Ti3BC2 [R-3m] was studied in r2SCAN meta-GGA, where its volume equals 10.5 Å³/atom. intermetallic DyCd2In [P4/mmm] was studied in r2SCAN meta-GGA, where its volume equals 23.6 Å³/atom. Within r2SCAN+U, Li2FeTeO6 [P-1] is found to have a volume of 9.8 Å³/atom. Within r2SCAN meta-GGA, intermetallic Ba2CaGa [Cmmm] is found to have a volume of 46.0 Å³/atom.